First-principles data

1. CuIrMg$_{2}$O$_{6}$ in R3, Cd dopant on a Cu site, substituted fraction x = 1/4: PBEsol substitution energy -0.48 eV
2. In$_{2}$Ag$_{7}$Au$_{3}$ in P2/m, Sn dopant on an In site, substituted fraction x = 1/4: r2SCAN+SOC density of states within about 0.4 eV of the Fermi level 0.305 states/eV per atom
3. InBi in Pmmn, (010) surface, 8.5 Å film: PET-OMat-S (machine-learned potential) surface energy 0.27 J/m²
4. NbS in P3m1, F dopant on a S site, substituted fraction x = 1/18: PET-MAD-S 1.6 (machine-learned potential) substitution energy 0.19 eV
5. V4AuAsN2 in P-6m2, (11-20) surface, 6.0 Å film: HSE06 (remark: doubtful: it includes the strain energy of another functional's geometry) surface energy 1.67 J/m²
6. Se$_{2}$S in C2, I dopant on a S site, substituted fraction x = 1/18: r2SCAN+D3(BJ) lattice constant a 7.293 Å, lattice constant b 4.608 Å, lattice constant c 4.814 Å, mean distance from the doped site to its 2 nearest neighbours 2.871 Å, change in volume per atom 1.913 %
7. Ti2GeN in P63/mmc, W substituting for Ti, 1 in 16: r2SCAN density of states within about 0.4 eV of the Fermi level 0.528 states/eV per atom
8. GaAlO3 in Cm, neutral Al vacancy (site 3 of 3), 30-atom cell: LDA net spin moment of the cell 3 μB, largest spin moment on one atom 0.355 μB
9. Zr$_{4}$Hf$_{3}$N$_{7}$ in R3, C dopant on a N site (site 2 of 3), substituted fraction x = 1/14: PBEsol density of states within about 0.4 eV of the Fermi level 0.318 states/eV per atom
10. Co2Al5 in P63/mmc, Mo substituting for Al (next to 6 Al and 6 Co), 1 in 20: LDA density of states within about 0.4 eV of the Fermi level 0.382 states/eV per atom
11. SrPO$_{3}$F in P2$_{1}$/c: r2SCAN+D3(BJ)-ATM hole mass (harmonic mean over directions) 6.303 m_e
12. Tl2HfSe3 in P21/m: HISS calculated smallest direct gap 1.574 eV